Simulation summary

NpOs2Si2 (space group I4/mmm) by GGA-PBEsol -> bulk modulus 194 GPa
BaMg$_6$Ag$_4$ (space group P$\bar{6}$m2) by MACE-MPA-0 (machine-learned potential) -> bulk modulus 39 GPa